formula & system & method & remark & peak value of the total electron ionisation cross-section Q$_{ion}$ [Å²] & electron energy at the peak of the ionisation cross section [eV] \\
\hline
gaseous ZrH & name: zirconium monohydride & binary-encounter-Bethe (BEB) theory on G0W0 levels//ωB97X-D3(BJ) & not checked against measurements; a ground state's spin is unsure & 8.27 & 46 \\